Calculated properties

SCAN+rVV10 gives tetragonal AgAu<sub>2</sub>VSe<sub>4</sub> (silver gold vanadium selenide) [P-42m, no. 111] (remark: doubtful: the cell and its end members may not have kept one structure) an energy relative to the composition-weighted average of Au<sub>3</sub>VSe<sub>4</sub> and Ag<sub>3</sub>VSe<sub>4</sub> in their P-43m forms of -0.585 meV per atom.